First-principles data

Ti on free-standing 1L h-BN with a V_B whose 3 under-coordinated rim atoms are replaced by O | HSE06+rVV10 on r²SCAN+rVV10 geometries (remark: not checked against measurements) | barrier to pass through the sheet from where it lands 1.77 eV
one Cs atom on substrate-free monolayer 1H-MoS2 with an isolated O_S point defect in the top S sublayer | RPBE on r²SCAN+rVV10 geometries (remark: not checked against measurements) | barrier to pass through the sheet from where it lands (from above) 13.65 eV | barrier to pass through the sheet from where it lands (from below) 13.31 eV
single Rh atom on free-standing graphene with an O-doped divacancy (4 rim C atoms replaced by O) | r²SCAN+rVV10 (remark: not checked against measurements) | barrier to pass through the sheet from where it lands 1.75 eV | barrier to pass through the sheet from its deepest site 1.94 eV
Au single atom + V_Se(top) in free-standing 1H-MoSe2 monolayer | r²SCAN+rVV10 (remark: not checked against measurements) | barrier to pass through the sheet from where it lands (from above) 5.24 eV | barrier to pass through the sheet from where it lands (from below) 2.83 eV
single Ag atom on free-standing graphene with an N-doped divacancy (4 rim C atoms replaced by N) | RPBE on r²SCAN+rVV10 geometries (remark: not checked against measurements; leaving the opening costs more) | barrier to pass through the sheet from where it lands 0.31 eV
one K atom on free-standing monolayer 1T-HfSe2 with two Se vacancies, one in each face and as close as they can be | rev-vdW-DF2 on r²SCAN+rVV10 geometries (remark: not checked against measurements; the empty opening is metastable) | barrier to pass through the sheet from where it lands 2.09 eV
single Ta atom on freestanding pristine monolayer 1H-WS2 | r²SCAN+rVV10 (remark: not checked against measurements; a trap on the path costs more to leave; assumes that the spin changes freely) | barrier to pass through the sheet from where it lands 1.95 eV
one Mo atom on a free-standing 1H-WSe2 sheet with a WSe3 vacancy complex cut from the top side, three Se neighbours of the missing W being absent | rev-vdW-DF2 on r²SCAN+rVV10 geometries (remark: not checked against measurements; a trap on the path costs more to leave; leaving the opening costs more) | barrier to pass through the sheet from where it lands (from above) 0.89 eV | barrier to pass through the sheet from where it lands (from below) 0.21 eV